crystal & case & theory & remark & XPS chemical shift ΔEb of the In 3d level relative to its mean in the defect-free film [eV] \\
\hline
a-InGaZnO₄ cooled at a rate of 3 × 10¹² K/s & In atom (neighbours O at 2.09, 2.14, 2.19, 2.19, 2.29 and 2.32 Å; nearest metal Zn at 2.93 Å), defect-free, quenched sample 5 & r²SCAN ΔSCF & not checked against measurements; a learned potential made the glass & -0.08 \\